Computed values

Within DFT (r2SCAN), a neutral native C interstitial in monoclinic Zr₄CO [No. 10] (24-atom cell) is found to have a D(E) averaged from about 0.4 eV below to about 0.4 eV above E_F of 0.550 states/eV per atom. Within DFT (LDA), the (100) face of orthorhombic AlPt₂Sc₃ [No. 71] (5.3 Å film) is found to have a work function of 3.78 eV. The (110) face of tetragonal PtVHf₂ [No. 123] (9.2 Å film) was studied in optB86b-vdW, where its calculated energy gap equals 0.00 eV. ScNiGa2 [Cmcm] was studied in DFT (r2SCAN), where its Debye temperature Θ_D from the average sound velocity equals 431.7 K. The neutral Cu vacancy (4-fold site) in cubic Cu₇SrO₁₂ [No. 204] (40-atom cell) was studied in DFT (r2SCAN), where its average outward displacement of the defect's nearest neighbors equals 0.055 Å and its max. displacement of host atoms equals 0.101 Å. Within r2SCAN+rVV10, tetragonal NiRuTi₂Sb₂ [No. 122] is found to have a directional harmonic mean hole mass ⟨1/m_h*⟩⁻¹ of 0.711 m₀. The (001) surface of Al2Ge2O7 [C2/c] (9.1 Å film) was studied in HSE06@PBE, where its electron affinity equals 3.86 eV. The neutral Co vacancy (next to 8 Co and 4 Cu) in orthorhombic Cu₂NiCo₅ [No. 25] (32-atom cell, from the pure elements) was studied in DFT (r2SCAN), where its formation energy equals 1.43 eV.